Computed values

formula	symmetry	system	method	remark	result
Fe₃Mn	C2/m, No. 12	+1.5% [001] uniaxial strain	MEAM (force field)	doubtful	energy relative to the unstrained structure 1.362 meV atom⁻¹; σ (uniaxial, tension positive) 2.388 GPa
GaInP₂	P3m1, No. 156	+1.8% shear deformation between [11̄00] and [112̄0]	PET-OMat-S (machine-learned potential)	-	energy relative to the unstrained structure 0.745 meV atom⁻¹; shear stress σ_s 0.604 GPa
SnGe₄SeTe₄	Cm, No. 8	-2% biaxial strain parallel to (010)	PET-OMAD-S (machine-learned potential)	-	energy relative to the unstrained structure 5.261 meV atom⁻¹; average in-plane normal stress (+ tensile, − compressive) -1.655 GPa
CrAgCs₂Cl₆	P3̄m1, No. 164	-1% [112̄0] uniaxial strain	PET-OMat-S (machine-learned potential)	-	energy relative to the unstrained structure 0.166 meV atom⁻¹; σ (uniaxial, tension positive) -0.177 GPa
ZrHfGe₂O₈	I4̄, No. 82	(100) biaxial strain, ε_∥ = +3%, ε_⊥ = 0	MACE-MPA-0 (machine-learned potential)	-	energy relative to the unstrained structure 25.86 meV atom⁻¹; average in-plane normal stress (+ tensile, − compressive) 12.01 GPa
W3Mo2	C2/m	-0.8% biaxial strain in the (001) plane	EAM (force field)	-	energy relative to the unstrained structure 3.369 meV atom⁻¹; average in-plane normal stress (+ tensile, − compressive) -4.285 GPa
VScGe₄	F222, No. 22	+0.5% biaxial strain parallel to (010)	PET-OMat-S (machine-learned potential)	-	energy relative to the unstrained structure 0.600 meV atom⁻¹; average in-plane normal stress (+ tensile, − compressive) 1.163 GPa
Bi₅SbSe₆	P3m1, No. 156	+4.5% shear deformation between [11̄00] and [0001]	PBE+D3(BJ)	-	energy relative to the unstrained structure 6.303 meV atom⁻¹; shear stress σ_s 1.607 GPa
Sc2InGa3N6	Pm	+2% biaxial strain in the (001) plane, other dimensions held	PET-OMAD-S (machine-learned potential)	-	energy relative to the unstrained structure 12.44 meV atom⁻¹; average in-plane normal stress (+ tensile, − compressive) 9.010 GPa
ZnMg₂O₃	P3̄m1, No. 164	+2% biaxial strain parallel to (0001)	PET-OMat-S (machine-learned potential)	-	energy relative to the unstrained structure 8.225 meV atom⁻¹; average in-plane normal stress (+ tensile, − compressive) 6.513 GPa
Bi₇Sb	R3m, No. 160	+2% [0001] uniaxial strain	r2SCAN	-	energy relative to the unstrained structure 0.887 meV atom⁻¹; σ (uniaxial, tension positive) 0.394 GPa
Co₂Mo	Fd3̄m, No. 227	+0.75% [001] uniaxial strain	LDA	doubtful	energy relative to the unstrained structure 0.626 meV atom⁻¹; σ (uniaxial, tension positive) 2.432 GPa
Ga₃InO₆	Cm, No. 8	-1% biaxial strain parallel to (010)	GFN1-xTB (tight binding)	-	energy relative to the unstrained structure 1.714 meV atom⁻¹; average in-plane normal stress (+ tensile, − compressive) -2.345 GPa
Al₂Ti	Cmmm, No. 65	+1% [010] uniaxial strain	EAM (force field)	-	energy relative to the unstrained structure 0.568 meV atom⁻¹; σ (uniaxial, tension positive) 1.098 GPa
SiO₂	I4₁/amd, No. 141	-2.4% [100] uniaxial strain	non-SCC DFTB (tight binding)	-	energy relative to the unstrained structure 8.171 meV atom⁻¹; σ (uniaxial, tension positive) -13.70 GPa
Ta₂ScLuO₈	P2, No. 3	-3% [001] uniaxial strain, lateral dimensions fixed	MACE-MPA-0+D3(BJ) (machine-learned potential)	-	energy relative to the unstrained structure 9.750 meV atom⁻¹; σ (uniaxial, tension positive) -8.755 GPa